{"compound": "HfIr6Si4", "space_group": "P-6m2, No. 187", "method": "r2SCAN", "a-axis lattice constant [angstrom]": 6.962, "unit-cell edge length c [angstrom]": 3.764}